{"compound": "Al₃P₂As", "space_group": "P3m1", "method": "DFT-PBEsol", "long-wavelength refractive index (mean over directions)": 2.955, "birefringence (extraordinary less ordinary index)": -0.003}
{"compound": "L12 Pt₃Hf", "method": "r²SCAN+SOC", "density of states within about 0.2 eV of the Fermi level [states/eV per atom]": 0.058}